Computed values

OSe3Si2 (#5) was studied in r2SCAN meta-GGA, where its Tr(κ_L)/3 at room temperature equals 6.362 W/(m·K) and its average lattice thermal conductivity of the isotopically pure crystal at room temperature equals 6.591 W/(m·K).

Within PET-MAD-S 1.6 (machine-learned potential), TiSi3C4 (R3m) (at 8 GPa) is found to have a Tr(κ_L)/3 at room temperature of 198.2 W/(m·K), a phonon thermal conductivity κ_ph in the plane normal to c at room temperature of 254.0 W/(m·K) and an average lattice thermal conductivity of the isotopically pure crystal at room temperature of 232.0 W/(m·K).

Mg3O5Zn2 (#71) was studied in r2SCAN meta-GGA, where its Tr(κ_L)/3 at room temperature equals 13.62 W/(m·K) and its average lattice thermal conductivity of the isotopically pure crystal at room temperature equals 13.89 W/(m·K).

Within PET-MAD-S 1.6 (machine-learned potential), zinc-blende ZnTe is found to have a Tr(κ_L)/3 at room temperature of 28.34 W/(m·K) and an average lattice thermal conductivity of the isotopically pure crystal at room temperature of 29.84 W/(m·K). In experiments on it, the thermal conductivity is 0.18 W/(cm K) (cubic, 300 K).

Within PET-OMat-S (machine-learned potential), AsAuBa2 (#225) is found to have a Tr(κ_L)/3 at room temperature of 0.808 W/(m·K) and an average lattice thermal conductivity of the isotopically pure crystal at room temperature of 0.809 W/(m·K).

Within PET-OMat-S+D3(BJ) (machine-learned potential), aluminum nitride (#136) is found to have a Tr(κ_L)/3 at room temperature of 218.4 W/(m·K), a phonon thermal conductivity κ_ph in the plane normal to c at room temperature of 186.8 W/(m·K), a phonon thermal conductivity along the c-axis at room temperature of 281.6 W/(m·K) and an average lattice thermal conductivity of the isotopically pure crystal at room temperature of 218.7 W/(m·K). Experiment gives AlN (P63mc) a thermal conductivity of 260 W/(m K) (substrate ceramic) and a thermal conductivity of 170 W/(m K) (packaging ceramic).

Within PET-OMAD-S (machine-learned potential), AlIn3P3Sb (#160) (remark: doubtful) is found to have a Tr(κ_L)/3 at room temperature of 15.57 W/(m·K), a phonon thermal conductivity κ_ph in the plane normal to c at room temperature of 14.46 W/(m·K), a phonon thermal conductivity along the c-axis at room temperature of 17.80 W/(m·K) and an average lattice thermal conductivity of the isotopically pure crystal at room temperature of 15.68 W/(m·K).

Within PET-MAD-S 1.6+D3(BJ) (machine-learned potential), rock-salt barium telluride (#225) is found to have a Tr(κ_L)/3 at room temperature of 9.134 W/(m·K) and an average lattice thermal conductivity of the isotopically pure crystal at room temperature of 9.403 W/(m·K).